Computed values

clean NiAl(110) surface, reacted GaMe3 (split into C2H6Ga (on Ni) and CH3 (on Al and Ni)), adsorbed at an areal density of 1.08/nm²
functional: r2SCAN on r2SCAN+rVV10 geometries
remark: other products may be lower
surface work function in the presence of the adsorbate: 4.33 eV

uncovered (111) face of copper, reacted W(CO)6 (split into C5O5W (on Cu) and CO (on Cu)), adsorbed at an areal density of 1.14/nm²
functional: r2SCAN on r2SCAN+rVV10 geometries
remark: other products may be lower
surface work function in the presence of the adsorbate: 5.29 eV

Ru(0001), with a quarter layer of O in hcp hollows (2×2), intact adsorbed MgCp2, coverage 0.99 per nm²
functional: r2SCAN on r2SCAN+rVV10 geometries
remark: partly dissociated, with a bond stretched by over 18%
surface work function in the presence of the adsorbate: 4.22 eV

(111) surface of iridium with 25% of its fcc hollows occupied by oxygen in a 2×2 superstructure, intact adsorbed RuCp2, adsorbed at an areal density of 0.98/nm²
functional: r2SCAN on r2SCAN+rVV10 geometries
remark: partly dissociated, with a bond stretched by over 18%
surface work function in the presence of the adsorbate: 3.69 eV